First-principles data

Q: What does r2SCAN give for Sr4Au3Bi in I4/mmm, #139?
A: The cell volume per atom is 29.7 A^3/atom.

Task: estimate the r2SCAN+rVV10 result for Ba2InCrTe5 in Cmc2_1, #36.
Answer: mean Bader charge on barium atoms 1.40 e, mean Bader charge on indium atoms 0.78 e, mean Bader charge on chromium atoms 1.07 e and mean Bader charge on tellurium atoms -0.93 e

Q: What does r2SCAN give for HfPd4Zn2Sn in P4/mmm, #123?
A: The cell volume per atom is 16.0 A^3/atom.

Q: What does r2SCAN give for K3(CO3)F in R-3c, #167?
A: The mean Bader atomic volume of potassium is 18.9 Å^3, the mean Bader atomic volume of carbon is 3.8 Å^3, the mean Bader atomic volume of oxygen is 17.1 Å^3 and the mean Bader atomic volume of fluorine is 16.0 Å^3.